{"compound": "(0001) face of beta-Si3N4 bearing 6.0 NH2 and 6.0 NH species per square nanometre", "system": "surface Si atom (bonded to 3 N, and to C of the adsorbate; 1.4 Å below the adsorbate-free surface's top heavy atom) beside reacted CO (turned into CH2NO (with NH2 from the slab, on Si)), coverage 0.67 per nm²", "method": "r2SCAN+rVV10", "remark": "other products may be lower", "shortest bond length Si-N [Å]": 1.70, "longest bond length Si-N [Å]": 1.73, "bond length Si-C (to the adsorbate) [Å]": 1.94}